Simulation summary

At the rev-vdW-DF2 level, the reaction WCl5* → WCl4* + Cl* on Si-terminated tetragonal WSi2(112) precovered with 18.5 W per nm² (1.24 nm² cell) (remark: the layer is metastable; the saddle is mainly another motion than the bond's breaking; further bonds break past the saddle) shows a length of the breaking W-Cl bond in the transition state of 2.67 Å, a magnitude of the TS imaginary frequency with the slab atoms held fixed of 63 cm⁻¹, a Bader charge on the adsorbate in the transition state (net) of -1.88 e and an E_ZPE(TS) − E_ZPE(IS) of -0.02 eV.